Simulation summary

compound & space group & case & theory & result \\
\hline
MgGeO$_2$ & P4mm, no. 99 & - & rev-vdW-DF2 & electron band mass 0.60 m0 \\
HfSSe & P3m1, no. 156 & - & LDA & average volume per atom 22 A^3/atom \\
ordered Ta$_{0.5}$Nb$_{0.5}$P & Imm2, no. 44 & -2.4% isotropic strain within the (010) plane & SevenNet-0 (machine-learned potential) & strain energy per atom 15.46 meV/atom; ⟨σ$_∥$⟩ (tension positive) -6.611 GPa \\
Co$_3$Ge$_2$S$_2$ & R$\bar{3}$m, no. 166 & [0001] axis strained uniaxially by -1.2% & PBEsol & unit cell dimension a 5.117 Å; cell length c 12.15 Å; ρ 6.982 g/cm³; avg. NN distance r$_{NN}$ 2.230 Å; shortest Co–neighbor distance in the first coordination shell 2.113 Å; distance from Co to its farthest first-shell neighbor 2.113 Å \\